First-principles data

Within HSE06, CrVO4-type InO4P (spin-restricted) is found to have a ΔH_f of -2.1 eV atom⁻¹.
Within r2SCAN, hexagonal NbRu3 (P6_3/mmc) is found to have a ΔH_f of -0.1 eV atom⁻¹.
Within r2SCAN, orthorhombic CdMg2Te3 (Cmc2_1) is found to have a ΔH_f of -0.9 eV atom⁻¹.
Within r2SCAN+rVV10, orthorhombic CdN4Ti6 (Cmcm) is found to have a ΔH_f of -1.5 eV atom⁻¹.